Simulation summary

Calculations on MoPdCo2Ge2 in No. 99 with r²SCAN (remark: doubtful: the average over energy may be far from the value at the Fermi level itself, and can even change the other way) yield a mean density of states in a window of roughly ±0.4 eV centred on EF of 0.893 states/eV per atom.
Calculations on ZrPtSi2 in Cmcm with MS-PBEl yield a mean density of states in a window of roughly ±0.4 eV centred on EF of 0.237 states/eV per atom.
With LDA, we obtain for Mo2RhCu5 in No. 38 a mean density of states in a window of roughly ±0.4 eV centred on EF of 0.855 states/eV per atom.
With PBEsol, we obtain for Ta3Rh in No. 223 a mean density of states in a window of roughly ±0.4 eV centred on EF of 0.670 states/eV per atom.
Calculations on Y3PtZn2 in P4/mmm with WC yield a mean density of states in a window of roughly ±0.4 eV centred on EF of 0.662 states/eV per atom.
Calculations on Mo4IrRhCo2 in P4/mmm (1 + 1 superlattice) with PBEsol yield a mean density of states in a window of roughly ±0.4 eV centred on EF of 0.700 states/eV per atom, an isotropic shear modulus μ (Hill approximation) of 149.2 GPa, an E_Hill of 383.6 GPa, a Poisson's ratio (Voigt–Reuss–Hill average) of 0.285, a polycrystalline longitudinal sound velocity of 6.369 km s⁻¹ and a S-wave velocity of the polycrystalline material of 3.490 km s⁻¹.
Calculations on RhAuCd2In2 in No. 123 (4/4 superlattice) with r²SCAN yield a mean density of states in a window of roughly ±0.4 eV centred on EF of 0.405 states/eV per atom.
Calculations on HfZr3Ti3In in No. 187 (1/1 superlattice) with PBEsol yield a mean density of states in a window of roughly ±0.4 eV centred on EF of 1.156 states/eV per atom.
With LDA, we obtain for Mg2CrMoN4 in No. 164 (2/2 superlattice) a mean density of states in a window of roughly ±0.4 eV centred on EF of 0.091 states/eV per atom.
With r²SCAN, we obtain for HfZrNi2Au2Al2 in P3m1 (1 + 1 superlattice) a mean density of states in a window of roughly ±0.4 eV centred on EF of 0.436 states/eV per atom.
Calculations on V2SnSb in No. 51 (2/2 superlattice) with PBEsol yield a mean density of states in a window of roughly ±0.4 eV centred on EF of 0.736 states/eV per atom.
With PBEsol, we obtain for CrHfCN in No. 119 (1/1 superlattice) a mean density of states in a window of roughly ±0.4 eV centred on EF of 0.458 states/eV per atom, a spin polarization around the Fermi energy of 37.21 %, a largest local spin magnetic moment μ_spin of 2.409 Bohr magnetons, a spin-orbit-induced magnetic anisotropy energy (positive for an easy axis) of -0.028 meV/atom, a magnetocrystalline anisotropy energy density (positive for an easy axis) of -0.442 MJ/m³ and an orbital part of the moment on the most strongly magnetic element of -0.013 Bohr magnetons.
With PBEsol+SOC, we obtain for Co3Ni3Pt2 in Pmmm (1 + 1 superlattice) a mean density of states in a window of roughly ±0.4 eV centred on EF of 1.252 states/eV per atom, a largest local spin magnetic moment μ_spin of 1.732 Bohr magnetons and a maximum absolute site-resolved orbital moment m_orb of 0.097 Bohr magnetons.
With PBEsol, we obtain for Ca6Mg2CN in No. 123 (1/1 superlattice) a mean density of states in a window of roughly ±0.4 eV centred on EF of 0.863 states/eV per atom, an isotropic shear modulus μ (Hill approximation) of 25.36 GPa, an E_Hill of 63.33 GPa, a Poisson's ratio (Voigt–Reuss–Hill average) of 0.248, a polycrystalline longitudinal sound velocity of 6.071 km s⁻¹ and a S-wave velocity of the polycrystalline material of 3.512 km s⁻¹.
With r²SCAN, we obtain for Ni2Al in I4/mcm a mean density of states in a window of roughly ±0.4 eV centred on EF of 0.700 states/eV per atom.
Calculations on rocksalt tantalum carbide in No. 225 with LDA yield a mean density of states in a window of roughly ±0.4 eV centred on EF of 0.307 states/eV per atom.
Calculations on LiYbAg2Sb2 in No. 164 with PBEsol (remark: doubtful: the average over energy may be far from the value at the Fermi level itself, and can even change the other way) yield a mean density of states in a window of roughly ±0.4 eV centred on EF of 1.982 states/eV per atom.
With r²SCAN-L, we obtain for Zn2GaMg in No. 12 a mean density of states in a window of roughly ±0.4 eV centred on EF of 0.318 states/eV per atom.
With PBEsol, we obtain for Ti2AgAu in No. 10 (4/4 superlattice) a mean density of states in a window of roughly ±0.4 eV centred on EF of 1.143 states/eV per atom, a spin polarization around the Fermi energy of 3.81 % and a largest local spin magnetic moment μ_spin of 0.440 Bohr magnetons.
With r²SCAN, we obtain for HfZrCN in No. 187 (2/2 superlattice) a mean density of states in a window of roughly ±0.4 eV centred on EF of 0.275 states/eV per atom.
With MGGAC, we obtain for Yb2PdPtSb2 in No. 115 (1/1 superlattice) a mean density of states in a window of roughly ±0.4 eV centred on EF of 0.663 states/eV per atom.
Calculations on Hf2CuPd in No. 11 (2/2 superlattice) with MVS yield a mean density of states in a window of roughly ±0.4 eV centred on EF of 0.471 states/eV per atom.
Calculations on HfRh2AsP in No. 156 (1/1 superlattice) with r²SCAN yield a mean density of states in a window of roughly ±0.4 eV centred on EF of 0.485 states/eV per atom.
Calculations on WIr5 in No. 65 with LDA yield a mean density of states in a window of roughly ±0.4 eV centred on EF of 0.665 states/eV per atom.